{"compound": "free-standing (001) slab of polar orthorhombic (Pca21) Hf0.5Zr0.5O2 with 8 cation layers", "system": "polar direction c, Hf/Zr/Hf/Zr plane sequence, per 26 Å² cell the positive face gains 1 F⁻ and the negative face has as many O replaced with F", "method": "HSE06 on r²SCAN+rVV10 geometries", "remark": "not checked against measurements; rough, as the bare film leaves this phase", "energy change from the bare film (per pair of charges put on the faces, taking up HF and giving off H2O, negative if favorable) [eV]": -0.876}